DFT results

## AgCNO (Cmcm)
r²SCAN, of the electrons alone, at long wavelengths results
Δn: 0.672
refractive index: 2.049